A 2D sheet of Cr₃Se₄ (uniaxial ε = +1% along the shortest lattice translation) was studied in PW91, where its DOS near EF (about ±0.2 eV) equals 0.470 states/eV per atom, its spin polarization near the Fermi level equals 95.06 % and its maximum site-projected spin moment equals 3.345 μB.
Al₆Ir₂Pt [Pmmm] ((001) plane strained biaxially by -1%) was studied in DFT-PBE, where its DOS near EF (about ±0.2 eV) equals 0.381 states/eV per atom.
Within DFT-PBEsol, Zr5C2As3 [R-3m] is found to have a DOS near EF (about ±0.2 eV) of 0.335 states/eV per atom.
Within DFT-PBE, HfSi₃C₂Ge₂ [P3m1] (at 16 GPa) is found to have a DOS near EF (about ±0.2 eV) of 0.247 states/eV per atom.